DFT results

| compound | system | theory | remark | energy relative to the polar o-phase (Pca2_1) [meV per formula unit] |
|---|---|---|---|---|
| monoclinic (P21/c) ZrO2 with Sn on 12.5% of the cation sites | stress-free, one quasi-random Zr28Sn4O64 cell | r²SCAN | not checked against measurements | -39.1 |
| tetragonal (P42/nmc) ZrO2 with Ni on 6.25% of the cation sites and compensating vacancies on 3.12% of the O sites | stress-free, one quasi-random Zr30Ni2O62 cell | PBEsol | the same calculation in r2SCAN+rVV10 missed its lab check | -18.0 |
| tetragonal-phase Hf0.75Zr0.25O2 with space group P42/nmc | cell and ions relaxed to zero stress, single Hf24Zr8O64 SQS cell | r2SCAN+rVV10 | this method missed its lab check | 67.5 |
| orthorhombic antipolar HfO2 (space group No. 61, Pbca) containing titanium on 9.38% of its cation sites | cell and ions relaxed to zero stress, single Hf29Ti3O64 SQS cell | LDA | not checked against measurements | -16.1 |
| Sn-doped m-ZrO2 (space group P21/c), 3.12 cat.% Sn, with uncompensated O vacancies at 3.12% of O sites | cell and ions relaxed to zero stress, single Zr31SnO62 SQS cell | r2SCAN+rVV10 | not checked against measurements | -36.3 |
| Sc-Nb co-doped Pbcn Hf0.5Zr0.5O2 (12.5 cat.% Sc, 12.5 cat.% Nb) | cell and ions relaxed to zero stress, single Hf12Zr12Sc4Nb4O64 SQS cell | r2SCAN+rVV10 | not checked against measurements | 57.9 |
| tetragonal P42/nmc phase of Hf0.5Zr0.5O2 with La (12.5% of cation sites) and Ce (6.25% of cation sites), charge-balanced by vacancies on 3.12% of the O sublattice | cell and ions relaxed to zero stress, single Hf13Zr13La4Ce2O62 SQS cell | r²SCAN | the same calculation in r2SCAN+rVV10 missed its lab check; the polar phase is strongly distorted; the tetragonal cell is distorted, and is tetragonal only on average | -9.2 |
| antipolar Pbca HfO2 co-doped with 12.5% Al and 6.25% Ti on the cation sublattice and charge-compensated by 3.12% vacancies on the O sublattice | cell and ions relaxed to zero stress, single Hf26Al4Ti2O62 SQS cell | r2SCAN+rVV10 | not checked against measurements; the polar phase is strongly distorted | 10.4 |
| Si-doped monoclinic HfO2 (P21/c) with 3.12% of cation sites substituted | cell and ions relaxed to zero stress, single Hf31SiO64 SQS cell | LDA | not checked against measurements | -48.8 |
| antipolar orthorhombic HfO2 (space group Pbca) in which zirconium substitutes for 50% of the cations by filling consecutive cation layers one at a time (layers normal to b of the polar phase) | Hf16Zr16O64 supercell, cell shape and volume relaxed to zero stress | r²SCAN | not checked against measurements | -12.8 |
| tetragonal polymorph of ZrO2 (P42/nmc) with 3.12% of its cation sites taken by Lu and 3.12% by Nb | cell and ions relaxed to zero stress, single Zr30LuNbO64 SQS cell | r²SCAN | the same calculation in r2SCAN+rVV10 missed its lab check | 25.8 |
| antipolar orthorhombic (Pbca) ZrO2 co-doped with 3.12 cat.% Y and 3.12 cat.% Ta | cell and ions relaxed to zero stress, single Zr30YTaO64 SQS cell | HSE06 on r2SCAN+rVV10 geometries | not checked against measurements | -7.6 |
| t-HfO2 (space group P42/nmc) with 75% Zr placed in adjacent cation planes in turn, the planes perpendicular to b of the polar phase | Zr24Hf8O64 supercell, cell shape and volume relaxed to zero stress | r²SCAN | the same calculation in r2SCAN+rVV10 missed its lab check | 43.4 |
| antipolar orthorhombic (Pbca) HfO2 with Yb on 12.5% of the cation sites and compensating vacancies on 3.12% of the O sites | stress-free, one quasi-random Hf28Yb4O62 cell | HSE06 on r2SCAN+rVV10 geometries | not checked against measurements | -2.0 |
| antipolar orthorhombic ZrO2 (space group Pbca) with substitutional silicon at 6.25% of cation sites and charge-uncompensated vacancies at 3.12% of O sites | cell and ions relaxed to zero stress, single Zr30Si2O62 SQS cell | PBEsol | not checked against measurements | 18.7 |
| Lu-Ta co-doped Pbcn HfO2 (3.12 cat.% Lu, 3.12 cat.% Ta) | cell and ions relaxed to zero stress, single Hf30LuTaO64 SQS cell | PBEsol | not checked against measurements | 59.0 |